Computed values

- SnGe3Si6 (Imm2): r²SCAN a-axis lattice constant 3.966 Å, lattice parameter b 3.966 Å, lattice parameter c 28.14 Å, ρ_calc 3.790 g/cm3, average distance from each atom to its closest neighbor 2.410 Å, shortest Ge–neighbor distance in the first coordination shell 2.403 Å
- Zn2InNO2 (Cmc21): MACE-MPA-0 (machine-learned potential) (remark: without LO-TO splitting) highest-frequency Γ mode without LO–TO splitting 538 1/cm
- BaSrTe2O8 (R-3): r²SCAN (remark: without LO-TO splitting) highest-frequency Γ mode without LO–TO splitting 813 1/cm
- Mg3Zn3S2Te3Se (Cm): GGA-PBEsol bulk modulus B0 50 GPa
- Li7O2Cl3 (I4/mmm), P = 6 GPa: AM05 ⟨ε∞⟩ 3.222, n∞ (orientational average) 1.795, Δn (ne − no) -0.004
- HfPd6In (P4/mmm): HSE (remark: without LO-TO splitting) highest-frequency Γ mode without LO–TO splitting 196 1/cm
- YInGaAlAs4 (Pm): PET-OMAD-S (machine-learned potential) lowest q = 0 optical phonon frequency ν_opt (minus sign if imaginary) 17.60 1/cm
- PtNi5Sn2 (I4/mmm): SevenNet-l3i5 (machine-learned potential) formation energy per atom -0.24 eV atom⁻¹